| compound | system | method | remark | initial-state O 1s binding-energy shift (relative to its element's mean in the defect-free film) [eV] | initial-state O 1s binding-energy shift (relative to the same atom without the defect) [eV] |
|---|---|---|---|---|---|
| amorphous In-Ga-Zn oxide (In:Ga:Zn = 5:1:6) | O atom (bonded to 1 In and 3 Zn; 3.50 Å from the defect) at an O vacancy holding two H (charge +2; as one H on metal and a hydroxyl; the missing O was bonded to 2 In and 1 Ga; nearest metals Ga at 1.8 Å, In at 2.3 Å, In at 2.4 Å, Zn at 3.4 Å and Zn at 3.7 Å) | r²SCAN | not checked against measurements; a learned potential made the glass; without the cell's charged background, about 0.2 eV higher per unit of positive charge; with the core hole its sign may differ | 0.13 | -0.07 |